Calculated properties

At the LC-ωPBE-D3(BJ)/SMD//B3LYP-D4 level, the aqueous cleavage of the Zr-N bond of Zr(OH)3-NH2 (a cluster model of the oxidised surface of a nitride of Zr) by water (3 further explicit waters, in pure water, hydrolysis) (remark: this method missed its lab check; includes the metal's uptake of water; the metal may hold too few waters) shows a relative Gibbs energy of the pre-reactive complex (25 °C, separated reactants as zero) of -102.8 kJ/mol, a free energy change from the separate reactants to the Zr-N bond-breaking transition state at 25 °C of -54.2 kJ/mol and a Gibbs energy ΔG of the post-reactive complex relative to the reactants at infinite separation (25 °C) of -79.7 kJ/mol.
At the ωB97M-V/C-PCM//B3LYP-D4 level, the aqueous cleavage of the Ge-O bond of Ge(GeH3)3-OH (a cluster model of germanium) by F⁻ (3 further explicit waters, etchant at 1 mol/L, associative path) (remark: this method missed its lab check) shows a relative Gibbs energy of the pre-reactive complex (25 °C, separated reactants as zero) of 29.6 kJ/mol, a free energy of the adduct intermediate relative to the isolated reactants at 25 °C of 41.3 kJ/mol, a Gibbs free energy of TS2 (Ge–O bond cleavage with H transfer) relative to the separated reactants at 25 °C of 66.8 kJ/mol and a Gibbs energy ΔG of the post-reactive complex relative to the reactants at infinite separation (25 °C) of 46.7 kJ/mol.
At the r2SCAN-D4/SMD//B3LYP-D4 level, the aqueous oxidation of the Si-Si bond of SiF2-Si on an edge of a ten-atom cage cut from silicon and capped with H, as on a (100) face (a cluster model of silicon) by peracetic acid (3 further explicit waters, etchant at 1 mol/L, multistep oxidation) (remark: this method missed its lab check) shows a relative Gibbs energy of the pre-reactive complex (25 °C, separated reactants as zero) of 20.1 kJ/mol, a first transition-state free energy with respect to infinitely separated reactants (silicon–oxygen bond formation and hydrogen transfer, 25 °C) of 30.1 kJ/mol, a free energy of the adduct intermediate relative to the isolated reactants at 25 °C of 21.4 kJ/mol, a second transition-state free energy at 25 °C for silicon–oxygen bond formation with hydrogen transfer and cleavage of the Si–Si and O–O bonds, referenced to infinitely separated reactants of 14.2 kJ/mol and a Gibbs energy ΔG of the post-reactive complex relative to the reactants at infinite separation (25 °C) of -488.1 kJ/mol.
At the LC-ωPBE-D3(BJ)/SMD//B3LYP-D4 level, Ge-O bond breaking by H2O in the water-solvated GeCl(OH)2-OGeH3 cluster model of GeO2 (3 further explicit waters, in pure water, associative path) (remark: this method missed its lab check) shows a relative Gibbs energy of the pre-reactive complex (25 °C, separated reactants as zero) of 14.4 kJ/mol, a Gibbs free energy of the first transition state (Ge-O bond formation) relative to the separated reactants at 25 °C of 27.9 kJ/mol, a free energy of intermediate 1 (adduct) at 25 °C with respect to the separated reactants of 13.7 kJ/mol, a relative Gibbs energy of the adduct INT2 (25 °C, separated reactants as zero) of 27.5 kJ/mol, a free energy of adduct intermediate IM3 with respect to the isolated reactants at 25 °C of 15.5 kJ/mol and a ΔG_TS4 relative to the sum of the isolated reactants (Ge-O scission, T = 25 °C) of 32.3 kJ/mol.
According to ωB97M-V/SMD//B3LYP-D4, Si(GeH3)2(OH)-H + HF2⁻ (aqueous Si-H cleavage, SiGe cluster model) (3 further explicit waters, etchant at 1 mol/L, associative path) (remark: this method missed its lab check) has a relative Gibbs energy of the pre-reactive complex (25 °C, separated reactants as zero) of 17.7 kJ/mol, a Gibbs free energy of the first transition state (Si-F bond formation) relative to the separated reactants at 25 °C of 47.2 kJ/mol, a free energy of the adduct intermediate relative to the isolated reactants at 25 °C of 33.4 kJ/mol, a G(TS2) − G(separated reactants) for Si–H cleavage with 2 H transfers at 25 °C of 72.7 kJ/mol and a Gibbs energy ΔG of the post-reactive complex relative to the reactants at infinite separation (25 °C) of -67.2 kJ/mol.
At the LC-ωPBE-D3(BJ)/SMD//B3LYP-D4 level, the cleavage of the Si–Ge bond by aqueous OH⁻ in the Si(GeH3)2F-GeH3 cluster model of SiGe (3 further explicit waters, etchant at 1 mol/L, associative path) (remark: this method missed its lab check) shows a relative Gibbs energy of the pre-reactive complex (25 °C, separated reactants as zero) of 31.7 kJ/mol, a G(TS1) − ΣG(isolated reactants) at 25 °C (Si–O bond formation and 2 H transfers) of 37.3 kJ/mol, a free energy of intermediate 1 (adduct) at 25 °C with respect to the separated reactants of -11.2 kJ/mol, a ΔG(IM2) relative to isolated reactants (bond cleaved, new group on central atom, T = 25 °C) of 2.4 kJ/mol, a free energy of the third activated complex (H transfer) relative to the sum of the individual reactant free energies at 25 °C of 5.8 kJ/mol and a Gibbs energy ΔG of the post-reactive complex relative to the reactants at infinite separation (25 °C) of -84.6 kJ/mol.
According to r2SCAN-D4/SMD//B3LYP-D4, the oxidation of the Ge–H bond in the Ge cluster model GeH(GeH3)2-H by HOCl in aqueous solution (3 further explicit waters, etchant at 1 mol/L, one-step oxidation) (remark: this method missed its lab check) has a relative Gibbs energy of the pre-reactive complex (25 °C, separated reactants as zero) of 27.7 kJ/mol, a Gibbs energy of the transition state relative to the separated reactants (Ge-O forms, H-O forms, Ge-H breaks and O-Cl breaks, 25 °C) of 66.2 kJ/mol and a Gibbs energy ΔG of the post-reactive complex relative to the reactants at infinite separation (25 °C) of -297.6 kJ/mol.
According to r2SCAN-D4/SMD//B3LYP-D4, the cleavage of the B–O bond by aqueous OH⁻ in the B(OH)2-OB(OH)2 cluster model of B2O3 (3 further explicit waters, etchant at 1 mol/L, associative path) (remark: this method missed its lab check) has a relative Gibbs energy of the pre-reactive complex (25 °C, separated reactants as zero) of -19.1 kJ/mol, a first transition-state free energy with respect to infinitely separated reactants (boron–oxygen bond formation and hydrogen transfer, 25 °C) of 20.0 kJ/mol, a free energy of the adduct intermediate relative to the isolated reactants at 25 °C of -25.0 kJ/mol, a Gibbs free energy change ΔG on going from the separated reactants to the second TS (B–O scission) at 25 °C of 13.8 kJ/mol and a Gibbs energy ΔG of the post-reactive complex relative to the reactants at infinite separation (25 °C) of -27.6 kJ/mol.
According to LC-ωPBE-D3(BJ)/SMD//B3LYP-D4, Si–O bond cleavage in Si(OH)3-OSiH3 (a cluster model of SiO2) by HCl in aqueous solution (3 further explicit waters, etchant at 1 mol/L, its parts already together, associative path) (remark: this method missed its lab check) has a relative Gibbs energy of the pre-reactive complex (25 °C, separated reactants as zero) of 16.4 kJ/mol, a G(TS1) − ΣG(isolated reactants) at 25 °C (Si–Cl bond formation and 2 H transfers) of 82.2 kJ/mol, a Gibbs free energy change ΔG on going from the separated reactants to the second TS (Si–O scission) at 25 °C of 89.1 kJ/mol and a Gibbs energy ΔG of the post-reactive complex relative to the reactants at infinite separation (25 °C) of 52.7 kJ/mol.
At the DLPNO-CCSD(T)/CBS//B3LYP-D4 plus ωB97M-V/SMD solvation level, the aqueous oxidation of the Si-H bond of SiH2F-H by H2O2 (3 further explicit waters, etchant at 1 mol/L, multistep oxidation) (remark: this method missed its lab check) shows a relative Gibbs energy of the pre-reactive complex (25 °C, separated reactants as zero) of 27.5 kJ/mol, a free energy of intermediate 1 (adduct) at 25 °C with respect to the separated reactants of 23.8 kJ/mol, a free energy at 25 °C of the second activated complex (2 hydrogen transfers) relative to the sum of the individual reactant free energies of 62.7 kJ/mol, a relative Gibbs energy of the adduct INT2 (25 °C, separated reactants as zero) of 51.0 kJ/mol, a Gibbs energy of the third transition state relative to the separated reactants (Si-O forms, H-O forms, Si-H breaks and O-O breaks, 25 °C) of 106.2 kJ/mol and a Gibbs energy ΔG of the post-reactive complex relative to the reactants at infinite separation (25 °C) of -438.9 kJ/mol.
According to ωB97M-V/SMD//B3LYP-D4, the aqueous cleavage of the Ge-O bond of GeH3-OH by HF with H3O⁺ (3 further explicit waters, etchant at 1 mol/L, its parts already together, associative path) (remark: this method missed its lab check) has a relative Gibbs energy of the pre-reactive complex (25 °C, separated reactants as zero) of 14.5 kJ/mol, a free energy of the adduct intermediate relative to the isolated reactants at 25 °C of 5.1 kJ/mol, a Gibbs free energy change ΔG on going from the separated reactants to the second TS (Ge–O scission) at 25 °C of 8.8 kJ/mol and a Gibbs energy ΔG of the post-reactive complex relative to the reactants at infinite separation (25 °C) of -0.9 kJ/mol.
According to PBE0-D3(BJ)/SMD//B3LYP-D4, the reaction of OH⁻(aq) with the low-k SiOCH model cluster Si(OSiH3)2(OH)-CH3 that cleaves the Si–C bond (3 further explicit waters, etchant at 1 mol/L, associative path) (remark: this method missed its lab check) has a relative Gibbs energy of the pre-reactive complex (25 °C, separated reactants as zero) of -11.6 kJ/mol, a first transition-state free energy with respect to infinitely separated reactants (silicon–oxygen bond formation and hydrogen transfer, 25 °C) of 59.0 kJ/mol, a free energy of the adduct intermediate relative to the isolated reactants at 25 °C of 33.5 kJ/mol, a G_rel(TS2) at 25 °C (Si–C bond rupture and H transfer, separated reactants = 0) of 133.7 kJ/mol and a Gibbs energy ΔG of the post-reactive complex relative to the reactants at infinite separation (25 °C) of -91.9 kJ/mol.
According to ωB97M-V/SMD//B3LYP-D4, the aqueous cleavage of the Si-O bond of Si(CH3)2-O in the ring Si(CH3)2O(SiH2O)2 (a cluster model of a low-k organosilicate) by HF (3 further explicit waters, etchant at 1 mol/L, associative path) (remark: this method missed its lab check) has a relative Gibbs energy of the pre-reactive complex (25 °C, separated reactants as zero) of 31.6 kJ/mol, a free energy of the adduct intermediate relative to the isolated reactants at 25 °C of 91.1 kJ/mol and a Gibbs energy ΔG of the post-reactive complex relative to the reactants at infinite separation (25 °C) of 4.2 kJ/mol.
According to ωB97M-V/SMD//B3LYP-D4, aqueous silicon–silicon bond oxidation in the SiH2(OH)–SiH2SiH3 cluster model of Si with peracetic acid as the oxidizer (3 further explicit waters, etchant at 1 mol/L, multistep oxidation) (remark: this method missed its lab check) has a relative Gibbs energy of the pre-reactive complex (25 °C, separated reactants as zero) of 18.4 kJ/mol, a G(TS1) − ΣG(isolated reactants) at 25 °C (Si–O bond formation and 3 H transfers) of 74.0 kJ/mol, a free energy of the adduct intermediate relative to the isolated reactants at 25 °C of 70.6 kJ/mol, a Gibbs free energy change from the free reactants to the second transition state (Si–O bond forms as the Si–Si and O–O bonds break) at 25 °C of 85.3 kJ/mol and a Gibbs energy ΔG of the post-reactive complex relative to the reactants at infinite separation (25 °C) of -512.6 kJ/mol.
According to PBE0-D3(BJ)/SMD//B3LYP-D4, the aqueous cleavage of the Si-N bond of Si(OSiH3)2(OH)-NHSiH3 (a cluster model of silicon oxynitride) by water (helped by H3PO4) (3 further explicit waters, etchant at 1 mol/L, associative path) (remark: this method missed its lab check) has a relative Gibbs energy of the pre-reactive complex (25 °C, separated reactants as zero) of 29.7 kJ/mol, a Gibbs free energy of the first transition state (Si-O bond formation) relative to the separated reactants at 25 °C of 60.9 kJ/mol, a free energy of intermediate 1 (adduct) at 25 °C with respect to the separated reactants of 35.3 kJ/mol, a relative Gibbs energy of the adduct INT2 (25 °C, separated reactants as zero) of 31.3 kJ/mol and a Gibbs energy ΔG of the post-reactive complex relative to the reactants at infinite separation (25 °C) of -29.3 kJ/mol.
According to ωB97M-V/SMD//B3LYP-D4, the aqueous cleavage of the Ge-Ge bond of GeH(OH)2-GeH3 (a cluster model of germanium) by HF2⁻ (3 further explicit waters, etchant at 1 mol/L, associative path) (remark: this method missed its lab check) has a relative Gibbs energy of the pre-reactive complex (25 °C, separated reactants as zero) of 20.2 kJ/mol, a Gibbs free energy of the first transition state (Ge-F bond formation) relative to the separated reactants at 25 °C of 41.5 kJ/mol, a free energy of intermediate 1 (adduct) at 25 °C with respect to the separated reactants of 36.4 kJ/mol, a free energy of the Ge–Ge cleavage transition state TS2 at 25 °C relative to the reactants at infinite separation of 120.5 kJ/mol, a ΔG(IM2) relative to isolated reactants (bond cleaved, new group on central atom, T = 25 °C) of 115.2 kJ/mol and a relative free energy of TS3 (2 H transfers, 25 °C, isolated reactants = 0) of 117.2 kJ/mol.
At the ωB97M-V/C-PCM//B3LYP-D4 level, hydrolytic Si–O bond scission in water for the SiH3–OSiH3 cluster model of hydrogen silsesquioxane (HSQ) (3 further explicit waters, in pure water, associative path) (remark: this method missed its lab check) shows a relative Gibbs energy of the pre-reactive complex (25 °C, separated reactants as zero) of 31.4 kJ/mol, a free energy of the adduct intermediate relative to the isolated reactants at 25 °C of 96.4 kJ/mol and a Gibbs energy ΔG of the post-reactive complex relative to the reactants at infinite separation (25 °C) of 30.3 kJ/mol.
At the r2SCAN-D4/SMD//B3LYP-D4 level, Ge-N scission by HF2⁻ at an oxidized Ge nitride surface (aqueous, cluster model Ge(OH)3-NHGe(OH)3) (3 further explicit waters, etchant at 1 mol/L, associative path) (remark: this method missed its lab check) shows a relative Gibbs energy of the pre-reactive complex (25 °C, separated reactants as zero) of -3.6 kJ/mol, a free energy of intermediate 1 (adduct) at 25 °C with respect to the separated reactants of -13.3 kJ/mol, a ΔG(separated reactants → TS2) at 25 °C (H transfer) of -1.8 kJ/mol, a relative Gibbs energy of the adduct INT2 (25 °C, separated reactants as zero) of -36.4 kJ/mol, a G_rel of the 3rd TS (Ge-N bond-breaking step, T = 25 °C, zero at isolated reactants) of -8.6 kJ/mol and a Gibbs energy ΔG of the post-reactive complex relative to the reactants at infinite separation (25 °C) of -32.7 kJ/mol.
At the ωB97M-V/C-PCM//B3LYP-D4 level, aqueous silicon–silicon bond oxidation in the SiF3–SiH3 cluster model of Si with peracetic acid as the oxidizer (3 further explicit waters, etchant at 1 mol/L, multistep oxidation) (remark: this method missed its lab check) shows a relative Gibbs energy of the pre-reactive complex (25 °C, separated reactants as zero) of 31.3 kJ/mol, a first transition-state free energy with respect to infinitely separated reactants (silicon–oxygen bond formation and hydrogen transfer, 25 °C) of 41.8 kJ/mol, a free energy of the adduct intermediate relative to the isolated reactants at 25 °C of 40.7 kJ/mol, a second transition-state free energy at 25 °C for silicon–oxygen bond formation with hydrogen transfer and cleavage of the Si–Si and O–O bonds, referenced to infinitely separated reactants of 63.3 kJ/mol and a Gibbs energy ΔG of the post-reactive complex relative to the reactants at infinite separation (25 °C) of -517.3 kJ/mol.
At the r2SCAN-D4/SMD//B3LYP-D4 level, B–N bond cleavage in B(OH)2-NHSiH3 (a cluster model of SiBN) by H3PO4 in aqueous solution (3 further explicit waters, etchant at 1 mol/L, associative path) (remark: this method missed its lab check) shows a relative Gibbs energy of the pre-reactive complex (25 °C, separated reactants as zero) of 15.5 kJ/mol, a Gibbs free energy of the first transition state (B-O bond formation) relative to the separated reactants at 25 °C of 47.0 kJ/mol, a free energy of the adduct intermediate relative to the isolated reactants at 25 °C of 3.8 kJ/mol, a Gibbs free energy change ΔG on going from the separated reactants to the second TS (B–N scission) at 25 °C of 23.8 kJ/mol and a Gibbs energy ΔG of the post-reactive complex relative to the reactants at infinite separation (25 °C) of -11.0 kJ/mol.
According to r2SCAN-D4/SMD//B3LYP-D4, the aqueous cleavage of the Hf-O bond of Hf(OH)3-OSi(OH)3 (a cluster model of a silicate of Hf) by acid hydrolysis with H3O⁺ (3 further explicit waters, etchant at 1 mol/L, hydrolysis) (remark: this method missed its lab check; includes the metal's uptake of water; the metal may hold too few waters; forms with a further bridge, which can be much lower, were left out) has a relative Gibbs energy of the pre-reactive complex (25 °C, separated reactants as zero) of -60.7 kJ/mol, a free energy change from the separate reactants to the Hf-O bond-breaking transition state at 25 °C of -1.4 kJ/mol and a Gibbs energy ΔG of the post-reactive complex relative to the reactants at infinite separation (25 °C) of -39.5 kJ/mol.
At the PBE0-D3(BJ)/SMD//B3LYP-D4 level, the aqueous cleavage of the Si-O bond of Si(OH)3-OH by HF with acetic acid (3 further explicit waters, etchant at 1 mol/L, its parts already together, associative path) (remark: this method missed its lab check) shows a relative Gibbs energy of the pre-reactive complex (25 °C, separated reactants as zero) of 14.6 kJ/mol, a Gibbs free energy of the first transition state (Si-F bond formation) relative to the separated reactants at 25 °C of 47.4 kJ/mol, a free energy of intermediate 1 (adduct) at 25 °C with respect to the separated reactants of 30.9 kJ/mol, a relative Gibbs energy of the adduct INT2 (25 °C, separated reactants as zero) of 17.0 kJ/mol, a free energy of adduct intermediate IM3 with respect to the isolated reactants at 25 °C of 16.7 kJ/mol and a G_rel of the 3rd TS (Si-O bond-breaking step, T = 25 °C, zero at isolated reactants) of 26.8 kJ/mol.
At the r2SCAN-D4/SMD//B3LYP-D4 level, aqueous acid attack by H3O⁺ on cluster-modeled GaAs (Ga(OH)2(H2O)-AsH2) with hydrolytic Ga-As bond rupture (3 further explicit waters, etchant at 1 mol/L, hydrolysis) (remark: this method missed its lab check; includes the metal's uptake of water; the metal may hold too few waters) shows a relative Gibbs energy of the pre-reactive complex (25 °C, separated reactants as zero) of -16.8 kJ/mol, a G(TS1) − G(separated reactants) for H transfer at 25 °C of 44.0 kJ/mol, a G_rel of the intermediate (bond retained, no new ligand but H₂O on the metal, T = 25 °C, isolated reactants as zero) of 7.9 kJ/mol and a Gibbs energy ΔG of the post-reactive complex relative to the reactants at infinite separation (25 °C) of -0.8 kJ/mol.
At the r2SCAN-D4/SMD//B3LYP-D4 level, the aqueous cleavage of the Si-Si bond of Si(SiH3)F2-SiH3 (a cluster model of silicon) by HF with acetic acid (3 further explicit waters, etchant at 1 mol/L, its parts already together, associative path) (remark: this method missed its lab check) shows a relative Gibbs energy of the pre-reactive complex (25 °C, separated reactants as zero) of 20.2 kJ/mol, a G(TS1) − ΣG(isolated reactants) at 25 °C (Si–F bond formation and 2 H transfers) of 21.8 kJ/mol, a free energy of intermediate 1 (adduct) at 25 °C with respect to the separated reactants of 11.8 kJ/mol, a ΔG(IM2) relative to isolated reactants (bond cleaved, new group on central atom, T = 25 °C) of 69.0 kJ/mol and a Gibbs energy ΔG of the post-reactive complex relative to the reactants at infinite separation (25 °C) of -103.9 kJ/mol.